Computed values

With LDA, we obtain for trigonal Ge2AsScO5 [P3m1] an electronic DOS in a window of about ±0.2 eV centered on the Fermi energy of 0.295 states/eV per atom.
Calculations on trigonal ZrTaTe4 [P-3m1] (uniaxial strain ε = -1.5% along [11-20]) with PBE yield an electronic DOS in a window of about ±0.2 eV centered on the Fermi energy of 0.550 states/eV per atom.